First-principles data

Q: What does HSE06 give for B on N's site next to O on N's site in h-BN (P63/mmc) (at the measured lattice, charge 0, spin 1/2, about C1 symmetry, nucleus: N with 3 B at 1.44 to 1.45 Å, 3.27 Å from the atom with the most spin, the higher in isotropic coupling's size of 2 such)?
A: The smallest-magnitude principal value of the ¹⁴N hyperfine tensor is 3.02 MHz, the intermediate-magnitude principal value of the ¹⁴N hyperfine tensor is 3.08 MHz, the largest-magnitude principal value of the ¹⁴N hyperfine tensor is 6.13 MHz and the core-polarization contribution to the ¹⁴N isotropic hyperfine coupling constant is -0.86 MHz.

Q: What does HSE06 give for a Hf–Si defect pair (HfAl–SiAl) in wurtzite aluminum nitride (charge -1, spin 1/2, about Cs symmetry, nucleus: N with 1 Si at 1.85 Å, 3 Al at 1.86 to 1.93 Å and 1 Hf at 2.93 Å, 2.93 Å from the atom with the most spin)?
A: The smallest-magnitude principal value of the ¹⁴N hyperfine tensor is 1.05 MHz, the intermediate-magnitude principal value of the ¹⁴N hyperfine tensor is 2.08 MHz, the largest-magnitude principal value of the ¹⁴N hyperfine tensor is 5.56 MHz and the core-polarization contribution to the ¹⁴N isotropic hyperfine coupling constant is -1.39 MHz.

Task: estimate the HSE06 result for a Be–Fe defect pair (BeGa–FeGa) in wurtzite gallium nitride (charge 0, spin 3, about C1 symmetry, nucleus: N with 3 Ga at 1.94 Å, 3.83 Å from the atom with the most spin) (remark: a state with opposed spins is lower; not HSE06's ground state).
Answer: smallest-magnitude principal value of the ¹⁴N hyperfine tensor -1.01 MHz, intermediate-magnitude principal value of the ¹⁴N hyperfine tensor -1.17 MHz, largest-magnitude principal value of the ¹⁴N hyperfine tensor 17.3 MHz and core-polarization contribution to the ¹⁴N isotropic hyperfine coupling constant -6.25 MHz

Task: estimate the HSE06 result for a Si–Si defect pair (SiN–SiN) in β-silicon nitride (charge +1, spin 1/2, on the N site with 3 Si at a mean 1.73 Å and the N site with 3 Si at a mean 1.73 Å, about C3 symmetry, nucleus: N with 3 Si at 1.71 to 1.72 Å, 3.14 Å from the atom with the most spin, mean of 3 alike) (remark: this charge is never the stable one).
Answer: smallest-magnitude principal value of the ¹⁴N hyperfine tensor -0.44 MHz, intermediate-magnitude principal value of the ¹⁴N hyperfine tensor -1.03 MHz, largest-magnitude principal value of the ¹⁴N hyperfine tensor -1.16 MHz and core-polarization contribution to the ¹⁴N isotropic hyperfine coupling constant -0.02 MHz